Calculated properties

crystal  method  result
Ni in place of one Ru atom 4.4 Å below the Ru(10-11) surface  rev-vdW-DF2  Ni height above the topmost atoms of the clean surface -4.38 Å; Ni displacement from the ideal lattice site 0.01 Å; d_min(Ni–Ru) 2.63 Å; Bader charge of the nickel atom 0.01 e; largest shift in a host atom's position 0.04 Å
substitutional Ni atom in the top layer of Mo(111)  rev-vdW-DF2  Ni height above the topmost atoms of the clean surface -0.14 Å; Ni displacement from the ideal lattice site 0.14 Å; d_min(Ni–Mo) 2.33 Å; Bader charge of the nickel atom -0.45 e; largest shift in a host atom's position 0.05 Å
substitutional Ni replacing one N atom in the outermost plane of the N-terminated ε-TaN(101̄1) surface  rev-vdW-DF2  Ni height above the topmost atoms of the clean surface 0.71 Å; Ni displacement from the ideal lattice site 0.74 Å; d_min(Ni–Ta) 2.43 Å; d_min(Ni–N) 2.93 Å; Bader charge of the nickel atom -0.68 e; largest shift in a host atom's position 0.07 Å